Computed values

Formula  Space group  Case  expt.  Method  Remark  Result
Cd₂GaTaAs₄  Pmm2, #25  -  -  r²SCAN  -  bulk modulus B0 62 GPa
hexagonal La2O3  P-3m1  +0.75% biaxial strain in the (0001) plane  unstrained La2O3 (P-3m1): band gap = 5.5 eV  PBE+D3(BJ)  -  calculated Eg 3.75 eV
NaLiNb₂O₆  R3, #146  -  -  GGA-PBE  doubtful: it includes the strain energy of another functional's geometry  formation energy -2.54 eV atom⁻¹
Rb₃CrF₆  I4/mmm, #139  -  -  LDA+U  -  largest on-site spin moment 2.807 μ_B
In2GaSb3  P3m1  -  -  PET-OMAD-S (machine-learned potential)  -  volume 32.6 Å^3/atom
WSiC2  P3m1  -  -  GGA-PBEsol  -  electronic DOS in a window of about ±0.4 eV centered on the Fermi energy 0.331 states/eV per atom
NaLiZnO₂  I4mm, #107  at 7.5 GPa  -  LAK  -  calculated minimum direct energy gap 2.710 eV
Lu  P63/mmc  -2.25% uniaxial strain along [0001], other dimensions held  -  GGA-PBE  doubtful  E_strain 5.180 meV per atom